product complex of the gas-phase protolysis Pt(MeCp)(CH3)3 + CH3C(O)OH → Pt(CH3C(O)O)(CH3)3 + MeCpH, singlet; MeCpH: 1-methylcyclopentadiene; ωB97X-D3(BJ); H-C distance (bond that the reaction forms) 1.10 Å; H-C Mayer bond order (bond that the reaction forms) 0.90
the product complex of the gas-phase protolysis YCp3 + HI → YCp2I + CpH, singlet; ωB97X-D3(BJ); H-C distance (bond that the reaction forms) 1.11 Å; H-C Mayer bond order (bond that the reaction forms) 0.90